Formula; Case; Functional; Remark; Kinetic energy of the slab (at 1.3 fs) [eV]; Kinetic energy of the slab (at 8.9 fs) [eV]; Kinetic energy of the slab (at 16.6 fs) [eV]; Kinetic energy of the slab (at 24.3 fs) [eV]; Kinetic energy of the slab (at 32.6 fs) [eV]; Kinetic energy of the slab (at 41.7 fs) [eV]
(100) surface of silicon, initially bare with p(2×2) buckled dimers, after addition of 13.5 fluorine atoms per square nanometer; one impact of a neutral 15 eV Ar atom, incident along the normal, aimed at a point 0.1 Å from the middle of the widest gap between the top atoms, on a line that passes 1.44 Å from F 0.5 Å below the top and 0.89 Å from Si 3.5 Å below the top, slab at 0 K, depths below the host's highest atom, negative above it; r2SCAN molecular dynamics; one trajectory, not a mean; 0.00; 0.00; 0.00; 0.06; 0.97; 2.69